Calculated properties

Task: estimate the harmonic transition-state theory on RPBE//rev-vdW-DF2 result for the Ta(CH₃)₃Cl₂ + AlI₃ → Ta(CH₃)₃Cl + AlClI₃ reaction with all species adsorbed on Al-terminated Al₃Ta(110) (remark: a bond is so stretched that an adsorbate may be little more than its pieces; no saddle was found on the path; further bonds break past the saddle).
Answer: base-10 logarithm of the per-site reverse rate constant in s⁻¹ at 300 °C and unit coverages 9.0

Task: estimate the harmonic transition-state theory on RPBE//rev-vdW-DF2 result for the reaction Al(iPr-amd)I* → AlI* + iPr-amd* on Al/Ni-terminated NiAl(110) (iPr-amd: N,N'-diisopropylacetamidinate) (remark: the saddle has no imaginary mode on a rigid slab; the barrier may be far too high, as the path may not begin at the reactant's lowest pose; DFT didn't follow the whole path).
Answer: base-10 logarithm of the per-site reverse rate constant in s⁻¹ at 300 °C and unit coverages 7.5

Q: What does harmonic transition-state theory on optB88-vdW//rev-vdW-DF2 give for the reaction Ru(C2H5)Cp(CO)* → Ru(C2H5)(Cp)* + CO* on Ru(10-11) (remark: the same calculation in rev-vdW-DF2 missed its lab check on barriers; the barrier may be far too high, as the path may not begin at the reactant's lowest pose; the path may not begin at the reactant's pose)?
A: The base-10 logarithm of the per-site reverse rate constant in s⁻¹ at 300 °C and unit coverages is 5.0.

Q: What does harmonic transition-state theory on optB88-vdW//rev-vdW-DF2 give for the reaction CoH(PF3)2* → Co(PF3)2* + H* on Co(0001) (remark: the same calculation in rev-vdW-DF2 missed its lab check on barriers; a bond is so stretched that an adsorbate may be little more than its pieces; a ligand is bound by another atom than usual)?
A: The base-10 logarithm of the per-site reverse rate constant in s⁻¹ at 300 °C and unit coverages is 7.5.

Q: What does harmonic transition-state theory on rev-vdW-DF2 give for *RhCl(PF₃)₂ + *B → *Rh(PF₃)₂ + *BCl on Rh(211) (remark: this method missed its lab check on barriers; the barrier may be far too high, as the path may not begin at the reactant's lowest pose; the path may not begin at the reactant's pose)?
A: The base-10 logarithm of the per-site reverse rate constant in s⁻¹ at 300 °C and unit coverages is -0.5.

Q: What does harmonic transition-state theory on optB88-vdW//rev-vdW-DF2 give for the Ir(C₂H₄)Cl₂* fragmentation step giving IrCl₂* + C₂H₄* on an Ir(111) slab (remark: the same calculation in rev-vdW-DF2 missed its lab check on barriers; a bond is so stretched that an adsorbate may be little more than its pieces)?
A: The base-10 logarithm of the per-site reverse rate constant in s⁻¹ at 300 °C and unit coverages is 6.3.

Task: estimate the harmonic transition-state theory on RPBE//rev-vdW-DF2 result for the reaction Co(CH3C(O)CHC(CH2)O)(acac)2* → Co(acac)2* + CH3C(O)CHC(CH2)O* on Si-terminated CoSi2(111) (acac: acetylacetonate) (remark: no saddle, as the path falls straight to the products).
Answer: base-10 logarithm of the per-site reverse rate constant in s⁻¹ at 300 °C and unit coverages 7.9

Task: estimate the harmonic transition-state theory on r2SCAN+rVV10//rev-vdW-DF2 result for the reaction MoO2Cl2* + SiH3* → MoO2Cl* + SiH3Cl* on Si-terminated tetragonal MoSi2(112) (remark: the same calculation in rev-vdW-DF2 missed its lab check on barriers; the surface itself rearranges; only an estimate, as no saddle converged).
Answer: base-10 logarithm of the per-site reverse rate constant in s⁻¹ at 300 °C and unit coverages -18.0

Task: estimate the harmonic transition-state theory on RPBE//rev-vdW-DF2 result for Si₂H₆* dissociation to SiH₃SiH₂* + H* on F/Mo(110) with 10.7 F atoms/nm² (lateral cell area: 1.12 nm²) (remark: the layer rearranges into a higher form than its reference, and a lower one may exist; the layer has a lower arrangement that the search missed).
Answer: base-10 logarithm of the per-site reverse rate constant in s⁻¹ at 300 °C and unit coverages -8.3

Q: What does harmonic transition-state theory on optB88-vdW//rev-vdW-DF2 give for the elementary step *Si₃H₈ → *SiH₃SiHSiH₃ + *H on the Ni/Si-terminated (010) facet of NiSi in the cell setting with b < a < c (remark: the same calculation in rev-vdW-DF2 missed its lab check on barriers; the surface itself rearranges; a bond is so stretched that an adsorbate may be little more than its pieces; further bonds break past the saddle)?
A: The base-10 logarithm of the per-site reverse rate constant in s⁻¹ at 300 °C and unit coverages is 5.5.

Q: What does harmonic transition-state theory on rev-vdW-DF2 give for the Al(CH₃)₃Br + TiBr₃ → Al(CH₃)₂Br + Ti(CH₃)Br₃ reaction with all species adsorbed on Al-terminated Al₃Ti(110) (remark: this method missed its lab check on barriers; an adsorbate has partly split; close to its periodic image, so may depend on the cell's size; the saddle is only one stage's, and another may be higher; DFT didn't follow the whole path)?
A: The base-10 logarithm of the per-site reverse rate constant in s⁻¹ at 300 °C and unit coverages is 6.1.

Task: estimate the harmonic transition-state theory on r2SCAN+rVV10//rev-vdW-DF2 result for the reaction CH3CH(CH3)CH3* → CH3CH(CH2)CH3* + H* on Al-terminated γ-TiAl(110) (remark: the same calculation in rev-vdW-DF2 missed its lab check on barriers; a lower minimum than the products' lies just after the saddle; the slab's lower magnetic state isn't used).
Answer: base-10 logarithm of the per-site reverse rate constant in s⁻¹ at 300 °C and unit coverages 1.6

Task: estimate the harmonic transition-state theory on rev-vdW-DF2 result for the reaction AlF2I* → AlF2* + I* on Al/Ir-terminated IrAl(110) (remark: this method missed its lab check on barriers; DFT didn't follow the whole path).
Answer: base-10 logarithm of the per-site reverse rate constant in s⁻¹ at 300 °C and unit coverages 8.6 and reactive sticking coefficient at 300 °C (log10) 0.0

Q: What does harmonic transition-state theory on optB88-vdW//rev-vdW-DF2 give for SiICH₃* → CH₃* + SiI* on Si-terminated NbSi₂(10-12) (remark: the same calculation in rev-vdW-DF2 missed its lab check on barriers; a pose with a barely broken bond is lower; the surface itself rearranges)?
A: The base-10 logarithm of the per-site reverse rate constant in s⁻¹ at 300 °C and unit coverages is -0.9.

Q: What does harmonic transition-state theory on optB88-vdW//rev-vdW-DF2 give for AlH(N(CH₃)₃)* → Al(N(CH₃)₃)* + H* on Ni(111) (remark: the same calculation in rev-vdW-DF2 missed its lab check on barriers)?
A: The base-10 logarithm of the per-site reverse rate constant in s⁻¹ at 300 °C and unit coverages is 11.0.

Q: What does harmonic transition-state theory on r2SCAN+rVV10//rev-vdW-DF2 give for the decomposition of adsorbed cyclo[CH(SiI₃)CHCHCHCH] to surface-bound cyclopentadienyl and SiI₃ on the silicon-terminated (021) face of C49-TiSi₂ (lattice constants a < c < b) (remark: the same calculation in rev-vdW-DF2 missed its lab check on barriers; the surface itself rearranges; an adsorbate has partly split)?
A: The base-10 logarithm of the per-site reverse rate constant in s⁻¹ at 300 °C and unit coverages is -0.9.

Q: What does harmonic transition-state theory on optB88-vdW//rev-vdW-DF2 give for SiClI_ads → SiCl_ads + I_ads on silicon-terminated TaSi₂(10-12) (remark: the same calculation in rev-vdW-DF2 missed its lab check on barriers; the surface itself rearranges)?
A: The base-10 logarithm of the per-site reverse rate constant in s⁻¹ at 300 °C and unit coverages is 4.9.

Task: estimate the harmonic transition-state theory on r2SCAN+rVV10//rev-vdW-DF2 result for CCNC* → C2* + CN* on Al/Co-terminated CoAl(110) (remark: the same calculation in rev-vdW-DF2 missed its lab check on barriers; the program warned about an electronic state; the slab's lower magnetic state isn't used).
Answer: base-10 logarithm of the per-site reverse rate constant in s⁻¹ at 300 °C and unit coverages 0.1

Task: estimate the harmonic transition-state theory on optB88-vdW//rev-vdW-DF2 result for Si₂H₆_ads → SiH₃SiH₂_ads + H_ads on silicon-terminated Mo₅Si₃(110) (remark: the same calculation in rev-vdW-DF2 missed its lab check on barriers; it probably has a faster way to split; no saddle, as the path falls straight to the products; a reactant or product has no intact minimum).
Answer: base-10 logarithm of the per-site reverse rate constant in s⁻¹ at 300 °C and unit coverages 5.3

Q: What does harmonic transition-state theory on RPBE//rev-vdW-DF2 give for SiCl₂I₂* -> SiClI₂* + Cl* on IrSi(011) with Si termination, in the b < a < c setting (remark: only an estimate, as no saddle converged)?
A: The base-10 logarithm of the per-site reverse rate constant in s⁻¹ at 300 °C and unit coverages is -7.4 and the reactive sticking coefficient at 300 °C (log10) is -13.2.

Q: What does harmonic transition-state theory on r2SCAN+rVV10//rev-vdW-DF2 give for the reaction Mo(NH)I2* → MoNI2* + H* on Mo/N-terminated β-Mo2N(001) (remark: the same calculation in rev-vdW-DF2 missed its lab check on barriers)?
A: The base-10 logarithm of the per-site reverse rate constant in s⁻¹ at 300 °C and unit coverages is 2.0.

Q: What does harmonic transition-state theory on RPBE//rev-vdW-DF2 give for the fragmentation of adsorbed CH₃C(CH₂)CH₃ into CH₃CCH₃ and CH₂ adspecies on Si-terminated t-WSi₂(112) (remark: the surface itself rearranges)?
A: The base-10 logarithm of the per-site reverse rate constant in s⁻¹ at 300 °C and unit coverages is 3.3.

Task: estimate the harmonic transition-state theory on r2SCAN+rVV10//rev-vdW-DF2 result for Ta(NH₂)Br₄* → TaBr₄* + NH₂* on the N-terminated ε-TaN(10-11) surface (remark: the same calculation in rev-vdW-DF2 missed its lab check on barriers; only an estimate, as no saddle converged; a reactant or product has no intact minimum).
Answer: base-10 logarithm of the per-site reverse rate constant in s⁻¹ at 300 °C and unit coverages -4.3

Task: estimate the harmonic transition-state theory on rev-vdW-DF2 result for the reaction Si2H6* → 2 SiH3* on Si-terminated ZrSi2(021) (axes c < a < b) (remark: this method missed its lab check on barriers; DFT didn't follow the whole path).
Answer: base-10 logarithm of the per-site reverse rate constant in s⁻¹ at 300 °C and unit coverages -3.7 and reactive sticking coefficient at 300 °C (log10) -0.5